Compound	Space group	Method	Electron effective mass [m_0]
Mn2InTaO6	R3	r2SCAN+U	0.45
Ag2Ni2TeO6	C2/m	r2SCAN+U	0.32
Ca₃Ge₂P₄	#14	r²SCAN	0.61
CuPO4	Cc	r2SCAN+rVV10	2.50